According to RPBE-D3//r2SCAN+rVV10, SOCl<sub>2</sub> on the 2×1 Si(100) surface, each dimer half OH- and half H-terminated, with the OH ends all on one side of the row (0.85 intact molecules per nm²) (remark: not checked against measurements; at best metastable, as a reacted form is lower in r2SCAN+rVV10) has an adsorption energy (negative if bound) of -0.42 eV.

At the RPBE//r2SCAN+rVV10 level, the reaction Hf* + 4 Cl* + 3 H(Me2amd)(g) → Hf vacancy + HfCl(Me2amd)3(g) + 3 HCl(g) (Me2amd = N,N'-dimethylacetamidinate) at a top Hf atom (originally bonded to 4 O and 3 Cl) on chlorinated (-111) facet of m-HfO<sub>2</sub> carrying 9.2 Cl per square nanometre (1.31 nm^2 surface supercell) (remark: r2SCAN+rVV10 missed its lab check on which materials etch; includes the strain of a crowded layer; may include a rearrangement of the surface) shows a ΔE<sub>overall</sub> per atom removed of -0.81 eV.

At the r2SCAN-D4/SMD//B3LYP-D4 with 12 explicit outer waters level, the reaction [Fe(C<sub>3</sub>H<sub>2</sub>O<sub>4</sub>)(H<sub>2</sub>O)<sub>4</sub>]⁺ + C<sub>3</sub>H<sub>2</sub>O<sub>4</sub>²⁻ ⇌ [Fe(C<sub>3</sub>H<sub>2</sub>O<sub>4</sub>)<sub>2</sub>(H<sub>2</sub>O)<sub>2</sub>]⁻ + 2 H<sub>2</sub>O in aqueous solution (ligand, in any protonation state: malonate) (remark: the same calculation in ωB97M-V/SMD missed its lab check; the method's mean absolute error on like measurements is 1.9 log units) shows a base-10 logarithm of the binding constant K at 25 °C of 7.3.

At the r2SCAN+rVV10 level, the etch step (*Ge)2(*SiH)GeF + HF(g) → (*Ge)2GeF2 + *SiH2 (HF breaking the Ge-Si dimer bond) on Si0.5Ge0.5(100)-(2×1), with one H on each dimer atom (1.22 nm² cell) (remark: not checked against measurements; one random arrangement of the alloy) shows an adsorption energy of the unreacted molecule (negative = exothermic) of -0.48 eV and an E(product) − E(separated reactants) of -0.82 eV.

At the transition-state theory on HSE06-D3(BJ)//r2SCAN+rVV10 level, the reaction Ru(PhEt)(Et-chd) → Ru(PhEt)* + Et-chd (Ru(PhEt)(Et-chd) = (1-ethyl-1,4-cyclohexadiene)(ethylbenzene)ruthenium) at a full inhibitor layer of butylphosphonic acid (bound by BuPO3H2 + OH* → PC4H10O3* + H2O; 3.4 per nm²), less one molecule per cell, on amorphous SiO<sub>2</sub> with 4.1 OH per 100 Å² of surface (A = 1.45 nm², P = 10 Pa) (remark: not checked against measurements; from a constrained structure, not a true saddle; one patch of a glass that a learned potential made; the constraint may raise the top; the slab has a lower form; the true top may be higher; with estimated vibrations) shows a log10 k<sub>fwd</sub> (k<sub>fwd</sub> in s⁻¹, adsorbed reactant) at 250 °C of -17.3.

At the ωB97M-V//r2SCAN+rVV10 level, the reaction O-H* + MoOF4 → O-MoOF3* + HF on amorphous TiO<sub>2</sub> with 4.1 OH per 100 Å² of surface (simulation cell cross-section 1.46 nm²) (remark: r2SCAN+rVV10 missed its lab check on barriers; one patch of a glass that a learned potential made) shows an energy barrier with respect to the adsorbed state of 0.72 eV and an E<sub>TS</sub> − E(separated reactants) of -0.71 eV.

At the r2SCAN+rVV10 level, a free-standing (101) film of 4 cation layers cut from polar orthorhombic (Pca21) Hf0.5Zr0.5O2 (polar axis c, Hf and Zr in alternate planes, with 3 H2O taken up on each face and 1 × (H⁺ taken off on the positive face and H⁺ added on the negative face) per 37 Å² cell) (remark: not checked against measurements) shows an average cation–OH bond length for 3-fold coordinated OH on the positive polar surface of 2.25 Å and a mean Bader charge of μ_3-OH on the face at the positive end of the polarization of -0.68 e.

According to DFT (PBEsol), In incorporated on the Zr sublattice in m-zirconium(IV) oxide (net charge -1 e) has an interatomic distance r(In–O) to the 4th closest O atom of 2.23 Å, an In–O stretching force constant for the 4th nearest O atom of 2.8 eV/Å², an interatomic distance r(In–O) to the 5th closest O atom of 2.25 Å, an In–O stretching force constant for the 5th nearest O atom of 2.3 eV/Å², an interatomic distance r(In–O) to the 6th closest O atom of 2.28 Å and an In–O stretching force constant for the 6th nearest O atom of 1.2 eV/Å².

At the HSE06 hybrid DFT level, Cl on C's site next to interstitial F in 4H-SiC (P63mc) (in its lowest form at each charge) (remark: not checked against measurements) shows a lowest eigenvalue of the elastic dipole tensor in charge state 0 (positive for lattice expansion) of 23.6 eV, a second-largest principal component of the elastic dipole tensor for charge state 0 (positive if the defect expands the lattice) of 28.5 eV and a largest principal value of the elastic dipole tensor in charge state 0 (positive for lattice expansion) of 33.5 eV.

According to ωB97M(2)//PBE0-D3(BJ), the gas-phase reaction TeH(OtBu) → Te + tBuOH (remark: not checked against measurements; spin-orbit coupling is treated only roughly) has a heat of reaction at 298 K (ΔH, negative if exothermic) of 47.2 kJ mol⁻¹.

According to RPBE on rescaled r2SCAN geometries, a neutral Au vacancy in Au (Fm-3m) (remark: not checked against measurements) has a ΔE<sub>f</sub> of 0.27 eV. Measurements on Au (fcc, Fm-3m) find a vacancy formation energy of 0.95 eV.

At the PBEsol on HSE06 geometries level, the model's only O atom bonded to two Ga and one In in the amorphous InGaZnO4 in a stack of a-SiO<sub>2</sub>/a-InGaZnO<sub>4</sub> stack (model 2) (remark: atoms' shifts narrowly missed their lab check; one small model of the interface) shows an initial-state ΔE<sub>B</sub>(O 1s) relative to the mean E<sub>B</sub> inside amorphous InGaZnO<sub>4</sub> of -0.41 eV.

According to DFT-LDA, anatase TiO2 with 1 Y for Ti and 1 Ta for Ti in 8 formula units (lowest arrangement found, stress-free, space group P1, the ideal anatase cell's axes a ≤ b) (remark: not checked against measurements) has a lattice constant a of 3.756 Å, a lattice constant b of 3.802 Å, a unit-cell edge length c of 10.028 Å, a formula unit volume V<sub>fu</sub> of 35.80 Å³ and a max. cell-angle deviation from 90° of 0.7 deg.

According to r2SCAN+rVV10, P21/c HfO<sub>2</sub> with 12.5% of the cations replaced by Cr, charge-balanced by O vacancies at 3.12% site concentration (zero external stress, random alloy modelled by one Hf<sub>28</sub>Cr<sub>4</sub>O<sub>62</sub> SQS) (remark: not checked against measurements) has a short lattice constant of the pseudocubic cell of 5.093 Å, an intermediate pseudocubic lattice parameter of 5.123 Å and a largest of the three pseudocubic cell lengths of 5.262 Å.

At the DFT-LDA level, Hf<sub>0.5</sub>Zr<sub>0.5</sub>O<sub>2</sub>:Pb (Pca2₁, 6.25% cation-site substitution, 3.12% of O sites vacant for charge balance) (fully relaxed (zero stress), one Hf<sub>15</sub>Zr<sub>15</sub>Pb<sub>2</sub>O<sub>62</sub> SQS realization, single ferroelectric domain, Voigt axes 1 ∥ long lattice vector and 3 ∥ P counted from fluorite) (remark: not checked against measurements) shows an elastic tensor component C<sub>11</sub> of 369 GPa, an elastic tensor component C<sub>22</sub> of 342 GPa, an elastic tensor component C<sub>33</sub> of 337 GPa, an elastic tensor component C<sub>23</sub> of 114 GPa, an elastic tensor component C<sub>13</sub> of 112 GPa and an elastic tensor component C<sub>12</sub> of 140 GPa.

At the r2SCAN meta-GGA level, the hcp Ru(0001) / Y-terminated C15 Al2Y(111) junction (listed bottom to top, 4:1 surface-cell match, strain ≤ 1.3%, close-packed rows parallel) (remark: an idealized interface) shows a net Bader charge per unit area of the lower Ru of -10.9 e/nm² and a Q<sub>Bader</sub>/A of the upper Al<sub>2</sub>Y of 10.9 e/nm².

According to r2SCAN on r2SCAN+rVV10 geometries, a C atom (bonded to N and 2 C; C-N 1.37 Å, C-C 1.40 to 1.41 Å) of intact adsorbed benzotriazole on uncovered (111) face of copper (adsorbate coverage of 1.14 per nm²) has a net Bader charge of the carbon atom in the ground state of 0.44 e, an atoms-in-molecules (AIM) charge on C with the core vacancy present and its charge counted of -0.83 e and an extra electrons in the adsorbate's Bader volumes with the core hole relative to the ground state (overestimate of charge transfer) of 0.83.

According to HSE06 on r2SCAN geometries, a Zn atom (bonded to 4 O at 1.96 to 2.05 Å) in amorphous In-Ga-Zn-O (In:Ga:Zn = 1:3:6) (pristine, quenched model 1) (remark: such values missed their lab check; a learned potential made the glass) has a QCC C_Q for Zn-67 of -19.1 MHz.

According to LC-ωPBE-D3(BJ)/SMD//B3LYP-D4 with no outer waters and a literature proton hydration energy, the deprotonation of C<sub>3</sub>H<sub>8</sub>NO<sub>2</sub>⁺ to C<sub>3</sub>H<sub>7</sub>NO<sub>2</sub> and H⁺ in aqueous solution (ligand, in any protonation state: L-alaninate) (remark: the same calculation in ωB97M-V/SMD missed its lab check; the method's mean absolute error on like measurements is 3.8 log units) has a pKa value at 25 °C of 3.6.

According to r2SCAN meta-GGA, an O atom (bonded to 2 In and 2 Zn; 3.27 Å from the defect) at an O vacancy (charge +2; the missing O was bonded to 2 In, 1 Ga and 1 Zn; nearest metals Ga at 2.1 Å, In at 2.4 Å, Zn at 2.6 Å, In at 2.8 Å and Zn at 3.2 Å) in amorphous form of InGaZnO<sub>4</sub> (remark: not checked against measurements; a learned potential made the glass; includes a lasting rearrangement of the glass; without the cell's charged background, about 0.2 eV higher per unit of positive charge; with the core hole its sign may differ) has an initial-state oxygen 1s core-electron binding energy minus its mean value in the film without defects of 0.40 eV and a ΔE<sub>B</sub>(O 1s, initial state) with respect to the same site in the defect-free cell of 0.30 eV.

According to r2SCAN+rVV10, SrZrO<sub>3</sub> perovskite ((111)-oriented film under +2% biaxial strain, space group P21/c, pseudocubic setting with a ≤ b ≤ c) (remark: this method missed its lab check; r2SCAN+rVV10 missed a lab check of how strain shifts anatase's soft mode) has a wavenumber of the soft transverse optical phonon polarised along a of 135 cm^-1, a b-axis soft-mode frequency of 135 cm^-1, a soft-mode frequency (E ∥ c) of 113 cm^-1, a Δε<sub>soft</sub>/ε<sub>ion</sub> along a of 0.14, a relative contribution of the soft mode to the lattice dielectric constant along b of 0.14 and a relative weight of the soft mode in the phonon part of the permittivity (E ∥ c) of 0.30.

At the r2SCAN molecular dynamics level, one impact of a neutral 25 eV He atom on W(100) without adsorbates (normal impact, in-plane distance from the aim point 0.81 Å for outermost-layer W and 1.67 Å for W at depth 1.5 Å, sample at 0 K, depths referenced to the topmost host atom, negative outward) (remark: one trajectory, not a mean) shows a potential energy change at 48 fs of 2.28 eV, a potential energy change at 91.5 fs of 4.17 eV and a potential energy change at 175.5 fs of 4.74 eV.

According to optB88-vdW//rev-vdW-DF2, a (11-21) slab of TaSi<sub>2</sub> (tantalum disilicide) (P6<sub>4</sub>22) (outer planes as cut: Si/TaSi/TaSi2/TaSi at depths of 0.0/0.1/0.4/0.8 Å) (remark: not checked against measurements) has a WF of 4.59 eV. Experimentally, TaSi2 (P6222) has a work function of 4.71 eV (298 K).

According to scalar-relativistic Hartree-Fock, the isolated neutral Si–Ca diatomic system (lowest-lying state found, unrestricted orbitals) (remark: unlike r2SCAN's) has a N↑ − N↓ at 0.7 Å separation of 2 and a N↑ − N↓ at 1.8 Å separation of 2.